DFT-r2SCAN gives Ti6C5H (C2/m) a volumetric mass density of 4.74 g/cm³, a cohesive energy of 6.69 eV/atom and a density of states at the Fermi level of 0.317 per eV per atom. DFT-r2SCAN predicts that CoMg4LiF12 (P21/m) has a volumetric mass density of 3.43 g/cm³, an energy above the convex hull of competing phases of 17 meV/atom and a cohesive energy of 4.70 eV/atom. r²SCAN0 predicts that Al7PtF24 (C2/m) has a volumetric mass density of 3.74 g/cm³. DFT-r2SCAN predicts that RuSn2CaBa3O10 (P-1) has a volumetric mass density of 6.53 g/cm³, an energy above the convex hull of competing phases of 79 meV/atom, a cohesive energy of 5.27 eV/atom and a density of states at the Fermi level of 0.12 per eV per atom. r²SCAN+U predicts that CuBa2O3 (Immm) has a volumetric mass density of 6.27 g/cm³ and an energy above the convex hull of competing phases of -24 meV/atom. DFT-r2SCAN gives Ag3LaO6 (P21/m) a volumetric mass density of 6.77 g/cm³, an energy above the convex hull of competing phases of 37 meV/atom and a cohesive energy of 4.00 eV/atom. DFT-r2SCAN gives La2BaSi28N40 (P1) a volumetric mass density of 3.44 g/cm³, an energy above the convex hull of competing phases of 60 meV/atom and a cohesive energy of 5.97 eV/atom. DFT-r2SCAN gives TlHfO5As (P41) a volumetric mass density of 6.63 g/cm³, an energy above the convex hull of competing phases of 7 meV/atom and a cohesive energy of 5.42 eV/atom. r²SCAN+U+rVV10 gives Cu2CaO4 (I41/a) a volumetric mass density of 5.08 g/cm³. DFT-r2SCAN predicts that Ni12MgSi12 (Pmmm) (NSP calculation) has a volumetric mass density of 5.81 g/cm³, a cohesive energy of 4.96 eV/atom and a density of states at the Fermi level of 0.254 per eV per atom. r²SCAN+rVV10 predicts that SnGe6As2 (P-3m1) has a volumetric mass density of 5.64 g/cm³, an energy above the convex hull of competing phases of 146 meV/atom, a cohesive energy of 3.66 eV/atom and a density of states at the Fermi level of 0.38 per eV per atom. In experiments on CuGe2P3 (phase not stated), the density is 4.318 g/cm³. DFT-r2SCAN predicts that CuGe2P3 (Cc) has a volumetric mass density of 4.37 g/cm³, an energy above the convex hull of competing phases of -37 meV/atom and a cohesive energy of 3.78 eV/atom.